First-principles data

monoclinic hafnium dioxide, F at an interstitial site neighboring H at an interstitial site, charge -1, spin 1/2, about C1 symmetry, nucleus: Hf with 7 O at 2.08 to 2.27 Å and 1 H at 2.42 Å, with the most spin by DFT-HSE06 (remark: hardly checked against measurements for such a metal; this charge is never the stable one; the orbital term is left out, and may be large; the isotropic part lacks core polarization) => isotropic ¹⁷⁷Hf hyperfine coupling a -20.2 MHz, axial ¹⁷⁷Hf hyperfine coupling b (A∥ = a + 2b) 6.33 MHz